Computed values

Within r²SCAN, rhombohedral Ba3SrIrO6 (space group R-3c, no. 167) is found to have a V_zz at the Ir nucleus of -29.1 ×10²¹ V/m², an Ir-site field-gradient asymmetry parameter of 0.40, an abs(C_Q) for Ir of 574 MHz and a max. NQR freq. (Ir) of 294 MHz.
tetragonal MnFe2Ni (space group I4/mmm, no. 139) was studied in r²SCAN+SOC, where its orbital moment μ_L of Mn for spins parallel to the c axis equals 0.015 μ_B, its orbital moment μ_L of Fe for spins parallel to the c axis equals 0.054 μ_B, its local orbital moment on Mn for spin quantisation along the a axis equals 0.014 μ_B and its local orbital moment on Fe for spin quantisation along the a axis equals 0.051 μ_B.
Within r²SCAN with HSE06 band edges, V_Ge in tetragonal germanium dioxide is found to have a charge-state transition level (-3/-4) referenced to the VBM of 2.50 eV and a charge-state transition level (-3/-4) under the CBM of 1.24 eV.
monoclinic K3BP2 (space group C2/c, no. 15) was studied in r²SCAN+SOC, where its intrinsic σ/τ along the most conductive axis at 900 K equals 6.4e-05 ×10¹⁸ per Ω m s, its undoped electrical conductivity normalised by relaxation time τ (second principal axis, 900 K) equals 3e-05 ×10¹⁸ per Ω m s and its undoped conductivity-to-relaxation-time ratio in the third most conductive principal direction at 900 K equals 1.5e-05 ×10¹⁸ per Ω m s.
the interface of GaSb with In0.6875Al0.25Ga0.0625P0.375Sb0.625 (substrate: InAs(110)) was studied in HSE06+SOC, where its conduction band discontinuity ΔE_c (positive if higher in In0.6875Al0.25Ga0.0625P0.375Sb0.625) equals -0.119 eV and its computed energy gap of In0.6875Al0.25Ga0.0625P0.375Sb0.625 equals 0.828 eV.
monoclinic Li4HfIrO6 (space group C2, no. 5) was studied in r²SCAN, where its V_zz at the Hf nucleus equals -4.27 ×10²¹ V/m², its Hf-site field-gradient asymmetry parameter equals 0.30, its abs(C_Q) for Hf equals 348 MHz, its max. NQR freq. (Hf) equals 73.9 MHz, its V_zz at the Ir nucleus equals -34.0 ×10²¹ V/m² and its Ir-site field-gradient asymmetry parameter equals 0.49.
Within r²SCAN+SOC, orthorhombic Hf2Co2Si (space group Cmmm, no. 65) is found to have an orbital moment μ_L of Hf for spins parallel to the c axis of -0.016 μ_B, an orbital moment μ_L of Si for spins parallel to the c axis of 0.002 μ_B, a Hf orbital moment for magnetization along the b axis of -0.006 μ_B, a Co orbital moment for magnetization along the b axis of 0.049 μ_B and a Si orbital moment for magnetization along the b axis of -0.003 μ_B.
Holes in Ba2MgBi2 (space group Cmc21) was studied in r²SCAN+SOC (remark: The undoped crystal's own electrons and holes change the coefficient by 10 μV/K or more up to 10¹⁸ per cm³ at 600 K and up to 10¹⁹ at 900 K, and the second set's often at heavier doping and lower temperature too. Those values hang on the gap, and on giving electrons and holes the same relaxation time. r2SCAN usually makes a gap too narrow. HSE06 gives these bands a gap of 0.47 eV), where its Seebeck coefficient S at T = 900 K and doping concentration 1e+18 cm⁻³ equals 0 uV/K.
Within r²SCAN, cubic Sc12Co6Zn (space group Im-3, no. 204) is found to have a spin wave (SW) bandwidth W_SW of 313 meV.
Within r²SCAN+SOC, monoclinic Nb2VS4 (space group C2/m, no. 12) is found to have a V orbital magnetic moment (spin quantization axis along [0.24 0.05 1]) of -0.023 μ_B and a V orbital magnetic moment (spin quantization axis along [−0.38 1 0.08]) of -0.025 μ_B.
Within r²SCAN+rVV10, Cu2O (110) [Pn-3m] grown on Cu2CdSnTe4 (001) [I-42m] is found to have a work per unit area to separate the interface into two free surfaces of 0.95 J/m² and an interfacial dipole of 0.30 eV.
Within r²SCAN, tetragonal CaMnIrP2 (space group I-4m2, no. 119) is found to have a Mn-site field-gradient asymmetry parameter of 0.19.
tetragonal TiAu2 (space group I4/mmm, no. 139) was studied in r²SCAN, where its abs(C_Q) for Au equals 137 MHz and its max. NQR freq. (Au) equals 68.3 MHz.
Ni6PtGa (space group P-6m2) was studied in r²SCAN+SOC, where its magneto-crystalline anisotropy energy density K_MCA equals -0.89 MJ/m³ and its anisotropy energy E_ani equals -0.073 meV per magnetic atom.
P3121 GeO2(10-11) on Pnma P2O5(100) was studied in r²SCAN+rVV10, where its work per unit area to separate the interface into two free surfaces equals 0.31 J/m².
tetragonal Nb2FePtSn2 (space group I-42d, no. 122) was studied in HSE06+SOC, where its intrinsic Seebeck coefficient along the a axis at 600 K equals -371 uV/K, its intrinsic Seebeck coefficient along the a axis at 900 K equals -184 uV/K, its thermopower S (undoped, c direction, 600 K) equals -950 uV/K and its thermopower S (undoped, c direction, 900 K) equals -633 uV/K.